When Ag2ZnSiS4 [Pc] is calculated with r2SCAN+rVV10, from the elastic constants, the polycrystalline longitudinal sound velocity is 4.67 km/s, the vt (polycrystal) is 2.09 km/s and the θD from the elastic constants Cij is 255 K.

When MgZnSeS [P3m1, #156] is calculated with r2SCAN, from the elastic constants, the polycrystalline longitudinal sound velocity is 5.04 km/s, the vt (polycrystal) is 2.53 km/s and the θD from the elastic constants Cij is 297 K.

We ran r2SCAN, from the elastic constants on TlV3O8 [P21/m] and found that its polycrystalline longitudinal sound velocity is 3.25 km/s, its vt (polycrystal) is 1.75 km/s and its θD from the elastic constants Cij is 220 K.

When Cs3AuO [P63/mmc, #194] is calculated with r2SCAN+rVV10, from the elastic constants, the polycrystalline longitudinal sound velocity is 1.92 km/s, the vt (polycrystal) is 0.93 km/s and the θD from the elastic constants Cij is 85 K.

We ran r2SCAN, from the elastic constants on Lu2(CN2)3 [R-3c, #167] and found that its polycrystalline longitudinal sound velocity is 5.08 km/s, its vt (polycrystal) is 2.39 km/s and its θD from the elastic constants Cij is 297 K.

When Ni2FeSbO6 [R3, #146] is calculated with r2SCAN, from the elastic constants, the polycrystalline longitudinal sound velocity is 7.13 km/s, the vt (polycrystal) is 3.76 km/s and the θD from the elastic constants Cij is 573 K.

When β-Al2TiO5 [Cmcm] is calculated with r2SCAN, from the elastic constants, the polycrystalline longitudinal sound velocity is 9.59 km/s, the vt (polycrystal) is 5.31 km/s and the θD from the elastic constants Cij is 811 K.

When Sc3CrO6 [R-3, #148] is calculated with r2SCAN, from the elastic constants, the polycrystalline longitudinal sound velocity is 8.61 km/s, the vt (polycrystal) is 4.58 km/s and the θD from the elastic constants Cij is 675 K.

When Ga2SnTe [I-42d, #122] is calculated with r2SCAN, from the elastic constants, the polycrystalline longitudinal sound velocity is 3.85 km/s, the vt (polycrystal) is 2.22 km/s and the θD from the elastic constants Cij is 235 K.

We ran r2SCAN+rVV10, from the elastic constants on Ag2CdSiTe4 [I-42m, #121] and found that its polycrystalline longitudinal sound velocity is 3.38 km/s, its vt (polycrystal) is 1.55 km/s and its θD from the elastic constants Cij is 164 K.